Calculated properties

PBEsol run on ZnBa2NAs (P21/m) finished: lowest q = 0 optical phonon frequency ν_opt (minus sign if imaginary) = 53.22 cm^-1
PET-OMAD-S (machine-learned potential) run on TaGa2Al (I4/mmm) finished: lowest q = 0 optical phonon frequency ν_opt (minus sign if imaginary) = 105.6 cm^-1
PET-OMat-S (machine-learned potential) run on ordered Zr0.8Ti0.2C (I4/mmm) finished: lowest q = 0 optical phonon frequency ν_opt (minus sign if imaginary) = 119.6 cm^-1
PBEsol run on ordered CaSnAs0.5P0.5 (P4mm) finished: lowest q = 0 optical phonon frequency ν_opt (minus sign if imaginary) = 36.48 cm^-1
PBEsol run on Ag2AuBa4 (C2/m) finished: lowest q = 0 optical phonon frequency ν_opt (minus sign if imaginary) = 41.01 cm^-1
PBEsol run on IrAg2Zn8 (Immm) finished: lowest q = 0 optical phonon frequency ν_opt (minus sign if imaginary) = 32.97 cm^-1
PET-OMat-S (machine-learned potential) run on NiHf4Ge4 (C2/m) finished: lowest q = 0 optical phonon frequency ν_opt (minus sign if imaginary) = 71.70 cm^-1
MEAM (force field) run on CoNi3 (Imm2) finished: lowest q = 0 optical phonon frequency ν_opt (minus sign if imaginary) = 158.7 cm^-1